Simulation summary

crystal; space group; system; functional; result
Sc2TiN; Immm, #71; at the lattice parameters of Sc2ZrN; rev-vdW-DF2; "density of states within about 0.2 eV of the Fermi level 0.979 states/eV per atom; mean Fermi velocity 2.085 10⁵ m/s"
TaNi; P4/nmm, #129; (001)-plane biaxial strain: -0.75%; mBEEF; "density of states within about 0.2 eV of the Fermi level 0.529 states/eV per atom; mean Fermi velocity 4.685 10⁵ m/s; energy relative to the unstrained cell 1.434 meV/atom; mean in-plane stress, positive in tension -2.264 GPa"